a-InGaZnO4, O atom (bonded to 2 In and 2 Ga; 3.45 Å from the defect) at an O vacancy (charge +2; the missing O was bonded to 3 In and 1 Zn; nearest metals In at 2.2 Å, In at 2.4 Å, Zn at 2.5 Å, In at 2.5 Å and Zn at 3.1 Å); HSE06 on r²SCAN geometries (remark: such values missed their lab check; a learned potential made the glass); quadrupole coupling C_Q of ¹⁷O -2.10 MHz